{"compound": "HfO₂/SiO₂ on strained Si₀.₇₅Ge₀.₂₅(001) lattice-matched in plane to Si", "system": "added O atom (bonded to 2 Si at 1.59 to 1.73 Å with an angle of 134°; 1.1 Å into the amorphous SiO2 from the Si0.75Ge0.25/SiO2 interface at the channel's upper face) at a Si dangling bond (backed by one Ge, one O and one Si) with added O (charge -1; 0.3 Å into the amorphous SiO2 from the Si0.75Ge0.25/SiO2 interface at the channel's upper face) in a stack", "method": "HSE06 ΔSCF", "remark": "atoms' shifts narrowly missed their lab check; one small model of the interface; the alloy is an ordered stand-in", "O 1s CLS vs. the average BE in the interior of the defect-free a-SiO₂ layer atop the channel [eV]": -2.03}
{"compound": "CH₃(ads) → CH₂(ads) + H(ads) on Si-terminated Mo₅Si₃(110)", "method": "rev-vdW-DF2", "remark": "the barrier may be too low, as DFT didn't follow the whole path", "d(C–H) at the transition state for the bond being cleaved [Å]": 1.88, "absolute value of the transition-state imaginary frequency, frozen slab [cm-1]": 757, "transition-state net Bader charge of the adsorbate [e]": -0.71, "ZPE(TS) − ZPE(reactant state) [eV]": -0.13}
{"compound": "cubic yttrium(III) oxide", "space_group": "Ia-3, cubic", "system": "Sb substituting for Y, Y site, CN = 6 (O), d_avg = 2.28 Å, M = 0 μB (q = 0), 1 μB (q = -1), metastable at q = -1", "method": "DD-r²SCAN + one-dimensional multiphonon theory with HSE06 coupling", "remark": "one charge is never the lowest (negative U); the carrier changes its orbital on the way; from an extrapolated curve; other routes probably dominate; such values missed their lab check badly, and real capture can be far faster", "electron capture cross-section σ_n at 300 K via direct multiphonon emission, defect charge q = 0 before capture [cm²]": 3.7e-18}
{"compound": "CrF3(01-12) at its fivefold site", "system": "1.27 nm² cell", "method": "HSE06-D3(BJ)//r²SCAN+rVV10", "E_HOMO of the slab (vs. vacuum level) [eV]": -9.53, "CBM of the slab vs. vacuum [eV]": -5.90}
{"compound": "HfN (hafnium(III) nitride)", "space_group": "Fm-3m, cubic", "system": "Ir substituting for Hf, chemical-potential range limited by precipitation of the pure elements or by vacancies forming spontaneously, without other compounds as competing phases", "method": "r²SCAN", "remark": "not checked against measurements", "Ir impurity formation energy in the Hf-rich limit, referenced to bulk Ir [eV]": 4.28, "Ir impurity formation energy in the N-rich limit, referenced to bulk Ir [eV]": 3.40}
{"compound": "amorphous In-Ga oxide (In:Ga = 1:2)", "system": "O atom (bonded to 2 In and 1 Ga at 1.95 to 2.15 Å), defect-free, quenched sample 4", "method": "LAK on r²SCAN geometries", "remark": "such values missed their lab check; a learned potential made the glass", "¹⁷O quadrupolar coupling constant C_Q [MHz]": 4.99}
{"compound": "fluorinated m-HfO₂(-111) with 18.3 F/nm²", "system": "ligand transfer F* + CH3COOH → CH3COO* + HF, which hands CH3COO to a top Hf atom (originally bonded to 5 F and 3 O), surface unit cell of 1.31 nm²", "method": "HSE06-D3(BJ)//r²SCAN+rVV10", "remark": "r2SCAN+rVV10 missed its lab check on barriers; a lower path may exist; other bonds change too; the saddle may be that of another motion; the starting site has a lower form; the surface is metastable, as it has a lower form", "activation energy from the adsorbed state [eV]": 1.79, "transition state energy with respect to the separated reactants [eV]": 0.30, "reverse reaction barrier with the products still adsorbed [eV]": 0.84}
{"compound": "subsurface interstitial O under the N-terminated ε-TaN(10-11) surface", "system": "1.2 O atoms/nm², most stable site up to 2.15 Å deep", "method": "rev-vdW-DF2", "remark": "this method missed its lab check on pure metals; metastable, as a structure with a displaced host atom lies lower", "absorption energy (μ_O = E(H₂O) − E(H₂), gas-phase references, exothermic negative) [eV]": 0.14, "ΔE relative to on-surface O [eV]": 2.46}
{"compound": "CdTe", "space_group": "F-43m", "system": "in biaxial tension in (100), equal strains in the plane, free along its normal", "method": "r²SCAN", "strain energy at 0.8% biaxial strain [meV per atom]": 0.5, "strain energy at 2% biaxial strain [meV per atom]": 3.3, "strain energy at 4% biaxial strain [meV per atom]": 12.7, "strain energy at 6% biaxial strain [meV per atom]": 27.3, "strain energy at 8% biaxial strain [meV per atom]": 46.3, "strain energy at 10% biaxial strain [meV per atom]": 69.1}
{"compound": "amorphous oxide with a metal composition of In:Ga:Zn = 1:3:6", "system": "O atom (neighbours Ga at 1.86 Å (which has 4 O), Zn at 1.97 Å (5 O), Zn at 2.03 Å (4 O), Zn at 2.07 Å (4 O)), melt-quench model no. 6, without defects, 1 eV smearing, energy calibration from the experimental ZnO peak position", "method": "r²SCAN with half a core hole", "remark": "such values missed their lab check; a learned potential made the glass", "O K-edge absorption onset at a cross section of 0.25 Mb [eV]": 532.70, "O K-edge absorption centroid position in the 528–548 eV window [eV]": 539.00, "photon energy at the only peak of the oxygen K-edge X-ray absorption spectrum [eV]": 537.2}
{"compound": "amorphous InGaZnO4 with 6.9 OH per nm²", "system": "band of the O-H stretch of OH bonded to Ga and In (2 modes per cell) at the reacting site before the step O-H* + O-AlCl2* → (O)2AlCl* + HCl (earlier: AlCl3 monomer binds at O-H and loses Cl as HCl), 1.2 nm² cell", "method": "GGA-PBEsol", "remark": "such values missed their lab check in r2SCAN+rVV10; one small patch, and a learned potential made the glass; other bonds also changed, which the equation doesn't show", "intensity-weighted centroid of the harmonic frequencies [cm-1]": 3645}
{"compound": "hexagonal lanthanum(III) oxide", "system": "Ti substituting for La, net spin moment: 0 μB for charge +1, 1 μB for charge 0", "method": "HSE06", "remark": "the host also self-traps holes; such energies were too low in their lab check", "vertical PL energy, valence band hole captured by the defect at q = 0 [eV]": 2.59}
{"compound": "V_W near the a-HfO₂/1L-WSe₂ interface", "system": "3.2 Å into the monolayer WSe2 from interface 2, at a site bonded to 6 Se, Fermi level at the VBM of monolayer WSe2, against bcc W", "method": "HSE06+D3(BJ)", "remark": "one site in one model; the carrier is trapped on other atoms nearby; not converged with the cell's size; a hybrid's energy for a metal is a doubtful reference; not checked against measurements", "formation energy of the defect with charge q = -3 [eV]": 7.97, "formation energy of the defect with charge q = -4 [eV]": 9.34}
{"compound": "amorphous In-Ga-Zn oxide (In:Ga:Zn = 3:1:1)", "system": "O atom (neighbours Zn at 1.84 Å (which has 3 O), Zn at 1.89 Å (4 O), In at 2.07 Å (5 O); 2.65 Å from the defect) at an O vacancy (charge 0; the missing O was bonded to 3 In and 1 Zn; nearest metals In at 1.8 Å, In at 2.1 Å, Zn at 2.4 Å, In at 2.4 Å and Ga at 2.9 Å)", "method": "r²SCAN", "remark": "such values missed their lab check; a learned potential made the glass", "¹⁷O quadrupolar coupling constant C_Q [MHz]": 5.14, "electric field gradient asymmetry parameter": 0.13}
{"compound": "4H-SiC", "space_group": "P63mc", "system": "vanadium (V, which isn't a vacancy) on Si's site, 4H polytype, charge 0, spin 1/2, on the quasi-cubic site of Si, about Cs symmetry, nucleus: C with 3 Si at 1.86 to 1.89 Å and 1 V at 1.95 Å, 1.95 Å from the atom with the most spin, mean of 3 alike", "method": "HSE06", "smallest-magnitude principal component of the carbon-13 HFC tensor [MHz]": -16.4, "principal ¹³C hyperfine coupling constant of intermediate magnitude [MHz]": -18.6, "largest-magnitude principal value of the ¹³C hyperfine tensor [MHz]": -20.1, "part of the ¹³C hyperfine constant a_iso due to core-electron spin polarization [MHz]": 3.76}
{"compound": "hydroxylated α-cristobalite SiO₂(101) (single silanols, 4.9 OH/nm²)", "system": "band of the O-H stretch of hydrogen-bonded OH bonded to Si (one mode per cell) at the reacting site before the step O-HfCl3* + MeNH2 → O-HfCl2(NHMe)* + HCl (earlier: HfCl4 binds at O-H and loses Cl as HCl), 1.6 nm² supercell", "method": "rev-vdW-DF2", "mean internuclear distance r of the bonds taking part in the stretch [Å]": 0.981}
{"compound": "ZnO (zinc monoxide)", "system": "defect pair of N substituting for O and Ag substituting for Zn, charge +2, spin 1, about Cs symmetry, nucleus: N with 1 O at 1.26 Å, 1 Zn at 2.05 Å and 1 Ag at 2.13 Å, part of the defect and with the most spin", "method": "HSE06", "¹⁴N HFC principal value A_ii (lowest in magnitude) [MHz]": -13.1, "intermediate-magnitude principal value of the ¹⁴N hyperfine tensor [MHz]": 26.8, "largest-magnitude principal value of the ¹⁴N hyperfine tensor [MHz]": 46.8, "core-polarization contribution to the ¹⁴N isotropic hyperfine coupling constant [MHz]": -32.1}
{"compound": "Cu (copper)", "space_group": "Fm-3m, cubic", "system": "solute Co on the (111) surface, Co adsorbed against a close-packed step (type B, triangular microfacet), adatom spacing 7.6 Å along the step, unreconstructed vicinal (332) with 11.7 Å terraces", "method": "LDA on rescaled PBEsol geometries", "atomic magnetic moment of cobalt [μB]": 1.6}
{"compound": "aqueous cleavage of the Ge-Ge bond of GeH3-GeH3 (a cluster model of germanium) by water (helped by H3PO4)", "system": "direct reaction in 1 M etchant without forming an adduct, 3 extra explicit solvent waters", "method": "ωB97M-V/C-PCM//B3LYP-D4", "remark": "this method missed its lab check", "ΔG(separated reactants → reactant complex) at 25 °C [kJ mol⁻¹]": 34.4, "free-energy barrier from the infinitely separated reactants to the first TS at 25 °C (Ge–O bond formation, Ge–Ge bond rupture and H transfer) [kJ mol⁻¹]": 187.8, "ΔG of the intermediate vs. separated reactants (bond broken, new group bound to the center, 25 °C) [kJ mol⁻¹]": 188.4, "ΔG‡ of TS2 (2 H transfers) measured from the separated reactants at 25 °C [kJ mol⁻¹]": 195.9, "relative Gibbs energy of the post-reaction complex (25 °C, separated reactants as zero) [kJ mol⁻¹]": 44.7}
{"compound": "Ti-substituted Hf₀.₅Zr₀.₅O₂ with the tetragonal P42/nmc structure and an Ti cation fraction of 12.5%", "system": "film constrained in plane to the (001) net of the polar phase, biaxially strained by -2%, own lowest-energy orientation, alloy modeled by one Hf₁₄Zr₁₄Ti₄O₆₄ SQS", "method": "r²SCAN", "remark": "the same calculation in r2SCAN+rVV10 missed its lab check; the tetragonal cell is distorted, and is tetragonal only on average", "orientationally averaged static dielectric constant, clamped cell": 33.8, "out-of-plane static permittivity at constant strain, with the four-fold axis perpendicular to the film": 19.6, "lowest principal static dielectric constant at constant strain": 19.5, "middle principal static relative permittivity at fixed strain": 34.2, "largest eigenvalue of the static dielectric tensor at fixed strain": 47.6}
{"compound": "gas-phase protolysis Pt(MeCp)(CH3)F2 + HF → Pt(MeCp)F3 + CH4", "method": "r²SCAN-D4//ωB97X-D3(BJ)", "remark": "the same calculation in ωB97M-V missed its lab check on transition metals' reaction enthalpies", "ΔH of reaction at 298 K [kJ mol⁻¹]": 36.2}
{"compound": "amorphous oxide with a metal composition of In:Ga:Zn = 10:1:1", "system": "O atom (of those within 4 Å) whose 1s level changes most at interstitial H (charge -1)", "method": "HSE06 on r²SCAN geometries", "remark": "such values missed their lab check; a learned potential made the glass; some sites aren't minima in HSE06; some sites include a lasting rearrangement of the glass; most sites probably have a lower form", "site-averaged magnitude of C_Q for ¹⁷O (28 sites) [MHz]": 3.57, "minimum magnitude of the ¹⁷O quadrupolar coupling constant C_Q over 28 sites [MHz]": 0.86, "maximum magnitude of the ¹⁷O quadrupolar coupling constant C_Q over 28 sites [MHz]": 5.90, "standard deviation (1σ) of the magnitude of the ¹⁷O quadrupolar coupling constant C_Q over 28 sites [MHz]": 1.49, "⟨abs(C_Q)⟩ of ¹⁷O over 10 sites bonded to 3 In [MHz]": 4.54, "mean absolute ¹⁷O NQCC (C_Q) for the 6 sites with a first coordination shell of 3 In and 1 Ga [MHz]": 2.84}
{"compound": "substitutional C on the Si site with added H near the Si₃N₄/Si(001) interface", "system": "located in Si, interface 1 at a distance of 3.8 Å", "method": "r²SCAN", "remark": "one site in one model; one charge is only metastable; the same calculation in HSE06 missed its lab check", "Fermi energy relative to the Si VBM at which charge states +1 and 0 are equally stable [eV]": 0.93, "Fermi energy relative to the Si VBM at which charge states +1 and -1 are equally stable [eV]": 0.92, "Fermi energy relative to the Si VBM at which charge states 0 and -1 are equally stable [eV]": 0.91}
{"compound": "Ge (germanium)", "system": "defect pair of substitutional C and substitutional Bi, at the measured lattice, charge 0, spin 1/2, about C3v symmetry, nucleus: Ge with 4 Ge at 2.43 to 2.45 Å, 6.61 Å from the atom with the most spin, mean of 3 alike", "method": "DD-PBE0 on HSE06 geometries", "Voronoi spin population of the atom [electrons]": 0.016}